Computed values

## NiBe2 in I4/mmm
r2SCAN meta-GGA results
calculated band gap: 0.00 eV

## Tl3TaO4 in P6_3
r²SCANh results
calculated band gap: 3.72 eV

## CaSmMgNbO6 in Pc
HSE06 hybrid DFT results
remark: 4f levels left out
calculated band gap: 5.39 eV

## Cu2MoO5 in C2/m
r²SCANh results
calculated band gap: 2.38 eV

## Dy3CuSiS7 in P6_3
HSE06 hybrid DFT results
remark: 4f levels left out
calculated band gap: 2.70 eV

## MnUO4 in Imma
r²SCAN+U results
calculated band gap: 0.68 eV

## Ti3Sn2O10 in Cmm2
HSE06 hybrid DFT results
calculated band gap: 3.42 eV

## Ag2MgSiS4 in I-42m
HSE06 hybrid DFT results
calculated band gap: 2.64 eV